formula & symmetry & system & theory & remark & EA [eV] \\
\hline
ordered PtS0.5Se1.5 & - & 2D sheet & DFT-r2SCAN & - & 4.44 \\
Sn3Pt2S10 & C2/m & sheet, 1 layer & rVV10 & - & 5.00 \\
In2Ga2S3Te3 & - & 2D sheet & r²SCAN+SOC & doubtful & 4.73 \\
La2ZnVO6(11-20) slab & R-3, No. 148 & 5.6 Å thick layer & DFT (LDA) & - & 3.29 \\